First-principles data

YPt2Ga (space group P63/mmc) / r²SCAN / lightness (L*): 76 / color coordinate a*: 4 / CIELAB yellow-blue coordinate b*: 4 / C*ab: 5
MoCo8 (space group I4/mmm) / r²SCAN / lightness (L*): 83 / color coordinate a*: 1 / CIELAB yellow-blue coordinate b*: 1 / C*ab: 2